{"formula": "antiperovskite Ca3GeN", "xc": "r2SCAN+rVV10", "D_calc [g/cc]": 3.15, "cohesive energy [eV/atom]": 4.00, "electronic DOS g(E_F) [per eV per atom]": 0.59}
{"formula": "NaCoCrF6", "sg": "R3", "xc": "DFT-PBE", "D_calc [g/cc]": 3.51, "cohesive energy [eV/atom]": 4.28}
{"formula": "CsPd3O4", "sg": "P4/mmm", "xc": "DFT (r2SCAN)", "E_form [eV/atom]": -0.58}
{"formula": "CoK2O3", "sg": "C2/m", "xc": "r2SCAN+rVV10", "D_calc [g/cc]": 3.10, "formation energy with respect to competing phases [meV per atom]": 50, "cohesive energy [eV/atom]": 4.04}
{"formula": "TbNi2Ga", "sg": "Pmma", "xc": "DFT-PBE", "E_form [eV/atom]": -0.56}
{"formula": "Al4Au2Lu3", "sg": "P-62m", "xc": "DFT (r2SCAN)", "mean atomic volume [Å³ per atom]": 20.0}
{"formula": "chalcopyrite CuGaS2", "xc": "r2SCAN+rVV10", "E_form [eV/atom]": -0.71}
{"formula": "CsO6RbTa2", "sg": "C2/m", "xc": "DFT (r2SCAN)", "compression modulus [GPa]": 68}
{"formula": "BiIMnTe2", "sg": "R3m", "xc": "r2SCAN+rVV10", "largest atomic magnetic moment [Bohr magnetons]": 4.52, "μ_0M_s [T]": 0.00, "energy gain of the FM state over the most stable alternative spin configuration [meV per magnetic atom]": -2}
{"formula": "Ti2Ta3C4F", "sg": "P3m1", "xc": "r2SCAN+rVV10", "magnetic moment [μB per atom]": 0.00}
{"formula": "CrKO8Ti3", "sg": "Cm", "xc": "DFT (r2SCAN)", "mean atomic volume [Å³ per atom]": 11.5}
{"formula": "K2PtAs2", "sg": "Cmcm", "xc": "DFT-PBE", "D_calc [g/cc]": 4.82, "cohesive energy [eV/atom]": 3.15}
{"formula": "Br4PdTl2", "sg": "P4/mmm", "xc": "r2SCAN+rVV10", "E_form [eV/atom]": -0.72}
{"formula": "FeIr3Sc2", "sg": "P6_3/mmc", "xc": "DFT (r2SCAN)", "D_calc [g/cc]": 12.44, "cohesive energy [eV/atom]": 6.46, "electronic DOS g(E_F) [per eV per atom]": 0.631}
{"formula": "Fe2Li5O7", "sg": "C2/c", "xc": "r2SCAN+U", "mean atomic volume [Å³ per atom]": 8.3}
{"formula": "CoFeIr2", "sg": "Fm-3m", "xc": "DFT (r2SCAN)", "D_calc [g/cc]": 15.50, "formation energy with respect to competing phases [meV per atom]": 125, "cohesive energy [eV/atom]": 5.90, "electronic DOS g(E_F) [per eV per atom]": 0.53}
{"formula": "CCl2Lu2", "sg": "R-3m", "xc": "hybrid DFT (HSE06)", "computed E_g [eV]": 1.70}
{"formula": "O3OsPb", "sg": "Fd-3m", "xc": "DFT (r2SCAN)", "D_calc [g/cc]": 10.70, "formation energy with respect to competing phases [meV per atom]": 68, "cohesive energy [eV/atom]": 5.02, "electronic DOS g(E_F) [per eV per atom]": 0.47}
{"formula": "BaCu6PSi", "sg": "P4mm", "xc": "r2SCAN+rVV10", "D_calc [g/cc]": 6.63, "formation energy with respect to competing phases [meV per atom]": 92, "cohesive energy [eV/atom]": 4.18, "electronic DOS g(E_F) [per eV per atom]": 0.29}
{"formula": "IrLaSi3", "sg": "I4mm", "xc": "DFT-PBE", "D_calc [g/cc]": 7.54, "formation energy with respect to competing phases [meV per atom]": -82, "cohesive energy [eV/atom]": 5.90, "electronic DOS g(E_F) [per eV per atom]": 0.33}
{"formula": "BPdPrPt", "sg": "P3_212", "xc": "DFT-PBE", "remark": "4f moments left out", "magnetic moment [μB per atom]": 0.00}
{"formula": "OsRuTe4", "sg": "P2_1/c", "xc": "DFT (r2SCAN)", "D_calc [g/cc]": 9.96, "formation energy with respect to competing phases [meV per atom]": 12, "cohesive energy [eV/atom]": 4.18}
{"formula": "AgBS2", "sg": "R3", "xc": "HSEsol", "magnetic moment [μB per atom]": 0.00}
{"formula": "GdTaN2", "sg": "P63/mmc", "xc": "DFT-PBE", "E_form [eV/atom]": -1.36}
{"formula": "Lu2O3", "sg": "Ia-3", "xc": "DFT (r2SCAN)", "magnetic moment [μB per atom]": 0.00}
{"formula": "Ag2TeS3", "sg": "Cmc21", "xc": "hybrid DFT (HSE06)", "computed E_g [eV]": 2.10}
{"formula": "CaO4Rh2", "sg": "Pnma", "xc": "DFT (r2SCAN)", "E_form [eV/atom]": -1.66}
{"formula": "Be2F13In2Li3", "sg": "P312", "xc": "DFT (r2SCAN)", "mean atomic volume [Å³ per atom]": 13.1}
{"formula": "As6Cs3Fe4Mn2", "sg": "Immm", "xc": "DFT-PBE", "mean atomic volume [Å³ per atom]": 24.4}
{"formula": "AlSiTi6", "sg": "P-6m2", "xc": "DFT (r2SCAN)", "E_form [eV/atom]": -0.38}
{"formula": "N2TiZn", "sg": "Pna2_1", "xc": "DFT (r2SCAN)", "D_calc [g/cc]": 4.90, "cohesive energy [eV/atom]": 5.00}
{"formula": "AuCl2Cs", "sg": "I4/mcm", "xc": "r2SCAN+rVV10", "D_calc [g/cc]": 5.13, "formation energy with respect to competing phases [meV per atom]": 53, "cohesive energy [eV/atom]": 3.16}